{"formula": "Ca5P8", "sg": "C2/m", "case": "temperature: 300, grain: 50, mass of: Ca, mass: 15.0", "xc": "Boltzmann equation in r2SCAN, with Ca's mass set to 15", "off-diagonal share of the phonon thermal conductivity at room temperature from r2SCAN Boltzmann transport with one atomic species assigned a different mass [%]": 3.00, "four-phonon contribution to the total scattering rate of heat-carrying phonons at room temperature with one element's mass modified (BTE, r2SCAN) [%]": 7.0, "phonon MFP at 50% κL accumulation at room temperature from the r2SCAN BTE with the atomic mass of one element modified [nm]": 44.1, "κL along a at room temperature (BTE, r2SCAN, one element's mass modified) [W/m-K]": 7.12, "r2SCAN lattice thermal conductivity κ_lat in the b direction at room temperature from the Boltzmann transport equation with one element's mass altered [W/m-K]": 6.75, "c-axis lattice thermal conductivity at room temperature from the Boltzmann transport equation in r2SCAN with the atomic mass of one element altered [W/m-K]": 8.21}
{"formula": "ordered MgSnAs₁.₅P₀.₅", "sg": "C2", "case": "temperature: 300, mass of: Mg, mass: 118.7", "xc": "Boltzmann equation in r2SCAN, with Mg's mass set to 118.7", "off-diagonal share of the phonon thermal conductivity at room temperature from r2SCAN Boltzmann transport with one atomic species assigned a different mass [%]": 0.48, "four-phonon contribution to the total scattering rate of heat-carrying phonons at room temperature with one element's mass modified (BTE, r2SCAN) [%]": 10.1, "phonon MFP at 50% κL accumulation at room temperature from the r2SCAN BTE with the atomic mass of one element modified [nm]": 309.9, "κL along a at room temperature (BTE, r2SCAN, one element's mass modified) [W/m-K]": 13.72, "r2SCAN lattice thermal conductivity κ_lat in the b direction at room temperature from the Boltzmann transport equation with one element's mass altered [W/m-K]": 12.34, "c-axis lattice thermal conductivity at room temperature from the Boltzmann transport equation in r2SCAN with the atomic mass of one element altered [W/m-K]": 12.06}